Within RPBE, a single Ir adatom at an A step (with a square microfacet) of fcc Co(111) is found to have a distance to the nearest Co atom at the step's foot of 2.45 angstrom, a Bader partial charge at the base of the step of -0.54 e and a magnitude of the Hirshfeld-partitioned spin moment at the step foot of 1.22 μ_B.